Calculated properties

[ωB97X-D3(BJ)] gaseous Pt(OH)(dmap)⁻, doublet, anion of: (1-dimethylamino-2-propoxo)(hydroxo)platinum: shortest centre–ligand Pt–O bond distance = 2.041 Å, longest Pt–O distance from the central atom to a ligand = 2.064 Å, Pt–N distance = 2.270 Å, θ_min(N–Pt–O) = 82 degrees, maximum N–Pt–O valence angle = 95 degrees, oxygen–platinum–oxygen angle = 176 degrees